- monoclinic ZrO2 (P21/c), interstitial Zr, charge 0, atom: Zr with 7 O at 2.14 to 2.44 Å and 3 Zr at 2.61 to 2.86 Å, part of the defect: r2SCAN ΔSCF (remark: such values missed their lab check, which had only other elements) core-level Zr 3d binding-energy shift (relative to the perfect crystal) -3.87 eV, initial-state part of the Zr 3d shift (relative to the perfect crystal) -2.68 eV, final-state (screening) part of the Zr 3d shift (relative to the perfect crystal) -1.19 eV